Calculated properties

Within vdW-DF-cx, SeS in C2 (remark: doubtful: the cell and its end members may not have kept one structure) is found to have an alloy formation energy referenced to the P3121 phases of selenium and sulfur of 44.02 meV per atom.